Simulation summary

hexagonal La2O3 (space group P-3m1), conduction electrons
functional: r²SCAN + spin-orbit coupling
Seebeck coefficient at 600 K and a carrier concentration of 1e+18 cm⁻³: -769 μV/K
Seebeck coefficient at 600 K and a carrier concentration of 1e+19 cm⁻³: -570 μV/K
Seebeck coefficient at 600 K and a carrier concentration of 1e+20 cm⁻³: -374 μV/K
Seebeck coefficient at 600 K and a carrier concentration of 1e+21 cm⁻³: -185 μV/K

RbCdBr3 (space group Pnma), conduction electrons
functional: HSE06 + spin-orbit coupling
Seebeck coefficient at 600 K and a carrier concentration of 1e+18 cm⁻³: -443 μV/K
Seebeck coefficient at 600 K and a carrier concentration of 1e+19 cm⁻³: -249 μV/K
Seebeck coefficient at 600 K and a carrier concentration of 1e+20 cm⁻³: -90 μV/K

CaAl2O4 (space group P2_1/m), conduction electrons
functional: r²SCAN + spin-orbit coupling
Seebeck coefficient at 600 K and a carrier concentration of 1e+18 cm⁻³: -719 μV/K
Seebeck coefficient at 600 K and a carrier concentration of 1e+19 cm⁻³: -520 μV/K
Seebeck coefficient at 600 K and a carrier concentration of 1e+20 cm⁻³: -323 μV/K
Seebeck coefficient at 600 K and a carrier concentration of 1e+21 cm⁻³: -134 μV/K

hexagonal Na3Sb, p-type carriers
functional: HSE06 + spin-orbit coupling
Seebeck coefficient at 600 K and a carrier concentration of 1e+18 cm⁻³: 605 μV/K
Seebeck coefficient at 600 K and a carrier concentration of 1e+19 cm⁻³: 409 μV/K
Seebeck coefficient at 600 K and a carrier concentration of 1e+20 cm⁻³: 234 μV/K
Seebeck coefficient at 600 K and a carrier concentration of 1e+21 cm⁻³: 104 μV/K

Hg3BeS4 (space group I-42m), conduction electrons
functional: r²SCAN + spin-orbit coupling
remark: The undoped crystal's own electrons and holes change the coefficient by 10 μV/K or more up to 10¹⁸ per cm³ at 900 K, and the second set's often at heavier doping and lower temperature too. Those values hang on the gap, and on giving electrons and holes the same relaxation time. r2SCAN usually makes a gap too narrow. HSE06 gives these bands a gap of 1.38 eV
Seebeck coefficient at 600 K and a carrier concentration of 1e+18 cm⁻³: -314 μV/K
Seebeck coefficient at 600 K and a carrier concentration of 1e+19 cm⁻³: -141 μV/K
Seebeck coefficient at 600 K and a carrier concentration of 1e+20 cm⁻³: -48 μV/K

double perovskite Ba2ScNbO6, p-type carriers
functional: r²SCAN + spin-orbit coupling
Seebeck coefficient at 600 K and a carrier concentration of 1e+18 cm⁻³: 819 μV/K
Seebeck coefficient at 600 K and a carrier concentration of 1e+19 cm⁻³: 621 μV/K
Seebeck coefficient at 600 K and a carrier concentration of 1e+20 cm⁻³: 423 μV/K
Seebeck coefficient at 600 K and a carrier concentration of 1e+21 cm⁻³: 226 μV/K

Mg3Si2O5(OH)4 (space group P31m), holes
functional: HSE06 + spin-orbit coupling
Seebeck coefficient at 600 K and a carrier concentration of 1e+18 cm⁻³: 813 μV/K
Seebeck coefficient at 600 K and a carrier concentration of 1e+19 cm⁻³: 615 μV/K
Seebeck coefficient at 600 K and a carrier concentration of 1e+20 cm⁻³: 416 μV/K
Seebeck coefficient at 600 K and a carrier concentration of 1e+21 cm⁻³: 218 μV/K

α'-Sr2SiO4 (space group Pnma), p-type carriers
functional: HSE06 + spin-orbit coupling
Seebeck coefficient at 600 K and a carrier concentration of 1e+18 cm⁻³: 772 μV/K
Seebeck coefficient at 600 K and a carrier concentration of 1e+19 cm⁻³: 574 μV/K
Seebeck coefficient at 600 K and a carrier concentration of 1e+20 cm⁻³: 378 μV/K
Seebeck coefficient at 600 K and a carrier concentration of 1e+21 cm⁻³: 192 μV/K

Ba2PrSbO6 (space group Fm-3m), conduction electrons
functional: HSE06
Seebeck coefficient at 600 K and a carrier concentration of 1e+18 cm⁻³: -462 μV/K
Seebeck coefficient at 600 K and a carrier concentration of 1e+19 cm⁻³: -270 μV/K
Seebeck coefficient at 600 K and a carrier concentration of 1e+20 cm⁻³: -126 μV/K
Seebeck coefficient at 600 K and a carrier concentration of 1e+21 cm⁻³: -80 μV/K

Sr2FeH6 (space group Fm-3m), p-type carriers
functional: HSE06 + spin-orbit coupling
remark: The holes are so heavy that they may hop rather than move in bands, which the calculation assumes
Seebeck coefficient at 600 K and a carrier concentration of 1e+18 cm⁻³: 961 μV/K
Seebeck coefficient at 600 K and a carrier concentration of 1e+19 cm⁻³: 763 μV/K
Seebeck coefficient at 600 K and a carrier concentration of 1e+20 cm⁻³: 565 μV/K
Seebeck coefficient at 600 K and a carrier concentration of 1e+21 cm⁻³: 368 μV/K

Cd2Sn2Sb3As (space group C2), conduction electrons
functional: r²SCAN + spin-orbit coupling
remark: The undoped crystal's own electrons and holes change the coefficient by 10 μV/K or more up to 10¹⁸ per cm³ at 300 K, up to 10¹⁸ at 600 K and up to 10¹⁹ at 900 K, and the second set's often at heavier doping and lower temperature too. Those values hang on the gap, and on giving electrons and holes the same relaxation time. r2SCAN usually makes a gap too narrow. HSE06 gives these bands a gap of 0.04 eV
Seebeck coefficient at 600 K and a carrier concentration of 1e+18 cm⁻³: -91 μV/K
Seebeck coefficient at 600 K and a carrier concentration of 1e+19 cm⁻³: -137 μV/K
Seebeck coefficient at 600 K and a carrier concentration of 1e+20 cm⁻³: -111 μV/K

α-V2O5 (space group Pmmn), conduction electrons
functional: HSE06 + spin-orbit coupling
Seebeck coefficient at 600 K and a carrier concentration of 1e+18 cm⁻³: -735 μV/K
Seebeck coefficient at 600 K and a carrier concentration of 1e+19 cm⁻³: -537 μV/K
Seebeck coefficient at 600 K and a carrier concentration of 1e+20 cm⁻³: -340 μV/K
Seebeck coefficient at 600 K and a carrier concentration of 1e+21 cm⁻³: -155 μV/K